Computed values

an interstitial O2 molecule in amorphous InGaZnO4 of low density (5.53 g/cm³), at a site beside a void where it rests at charge 0 as a triplet O2 molecule, with O bonded to no metal, and O bonded to no metal
functional: DD-PBE0
remark: a learned potential made the glass; not checked against measurements, and a related check on crystals missed; one site in one model; includes a lasting rearrangement of the glass
effective correlation energy U_eff: -0.01 eV

O-vacancy defect near the SiO2–4H-SiC(11-20) interface, 4.0 Å from interface 2 in a-SiO2, coordinated by 2 Si
functional: r2SCAN
remark: one site in one model; not converged with the cell's size; the same calculation in HSE06 missed its lab check
Hubbard U of the defect level, U_eff, with q = +1 as the middle charge state: -0.63 eV

peroxide defect formed by hole self-trapping (charge state +2) in a-Ga2O3, residing within a few Å of an O atom with states at the top of the valence band, original first shell: Ga at 1.87, 1.98 and 2.07 Å
functional: r2SCAN
remark: a learned potential made the glass; not checked against measurements, and a related check on crystals missed; a single hole may be bound too weakly; one site in one model
effective correlation energy U_eff: -0.11 eV